Computed values

[DFT (PBEsol)] LaAg4Al2 [I4/mmm] (remark: without LO-TO splitting): top optical phonon = 355 cm⁻¹